bare NiSi(010), in the setting Pnma, whose b is the shortest axis, surface Si atom (bonded to 4 Ni and Si, and to Cl of the adsorbate; level with the adsorbate-free surface's top heavy atom; one of 2 alike) beside intact adsorbed InCl3, coverage 0.89 per nm² by r2SCAN on r2SCAN+rVV10 geometries (remark: the thin slab distorts; the surface is metastable, as it has a lower form; partly dissociated, with a bond stretched by over 18%; at best metastable, as a reacted form is lower) => ground-state partial charge on Si from Bader analysis 0.79 e, Bader atomic charge q(Si) in the core-hole final state, hole charge counted 0.03 e, spread of initial-state Si 2p3/2 binding-energy shifts over like sites (maximum minus minimum) 0.09 eV
β-Si3N4 (0001) surface without adsorbates, surface Si atom (bonded to 3 N, and to F of the adsorbate; 0.2 Å below the adsorbate-free surface's top heavy atom; Si-N 1.72 to 1.75 Å, Si-adsorbate F 1.58 Å) beside reacted octafluorocyclobutane (split into C4F5 (on N and Si) and 3 × F (on Si)), at a coverage of 0.67/nm² by r2SCAN on r2SCAN+rVV10 geometries (remark: the surface is metastable, as it has a lower form; other products may be lower) => ground-state partial charge on Si from Bader analysis 3.12 e, Bader atomic charge q(Si) in the core-hole final state, hole charge counted 3.15 e
clean CoSi2(111) with the surface stacking sequence Si/Co/Si, surface Si atom (bonded to Co, and to 2 Cl and P of the adsorbate; 1.1 Å above the adsorbate-free surface's top heavy atom) beside reacted PCl3 (split into P (on Co and Si), 2 × Cl (on Si) and Cl (on Co and Si)), at a coverage of 0.91/nm² by r2SCAN on r2SCAN+rVV10 geometries (remark: other products may be lower) => ground-state partial charge on Si from Bader analysis 1.74 e, Bader atomic charge q(Si) in the core-hole final state, hole charge counted 0.88 e
H-terminated Si(110) (one H per top-layer Si atom), surface Si atom (bonded to H and 2 Si, and to O of the adsorbate; 0.2 Å above the adsorbate-free surface's top heavy atom; one of 2 alike) beside reacted N2O (split into N2 (with no bond to the surface) and O (on Si)), at a coverage of 0.80/nm² by r2SCAN on r2SCAN+rVV10 geometries (remark: other products may be lower) => ground-state partial charge on Si from Bader analysis 1.47 e, Bader atomic charge q(Si) in the core-hole final state, hole charge counted 0.46 e